First-principles data

crystal & symmetry & case & method & result \\
\hline
PdNi$_3$Si$_4$ & #6 & [100] axis strained uniaxially by +0.5% & DFT (PBE) & DOS near E$_F$ (about ±0.2 eV) 0.316 states/eV per atom; strain energy per atom 0.167 meV/atom; uniaxial stress (+ tensile, − compressive) 1.005 GPa \\
TiGeSiO$_6$ & #3 & - & DFT (PBEsol) & V/N 16.7 A^3/atom \\